Simulation summary

We ran HSE on Bi$_{2}$LaO$_{4}$I [No. 123] and found that its calculated band gap E$_{g}$ is 2.1 eV.
We ran strained cells' stresses (r2SCAN) on AlGaCu$_{2}$S$_{4}$ [No. 82] and found that its longitudinal elastic constant c$_{l}$ (input to AMSET) is 139 GPa.